Computed values

SiO₂(101) surface in the α-cristobalite phase with a silanol number of 4.9 OH/nm² (single silanols), etch step (*O)3TiF + HF(g) + H2O(g) → (*O)2TiF2···*OH + H2O(g) (HF adding across the Ti-O back bond, with H2O as the proton's relay; Ti in place of the reacting Si atom), 1.63 nm² cell by r2SCAN+rVV10 (remark: not checked against measurements; a lower adsorbed state, with the proton already passed, may exist) -> simultaneous adsorption energy of both reactant molecules (below zero when bound) -1.62 eV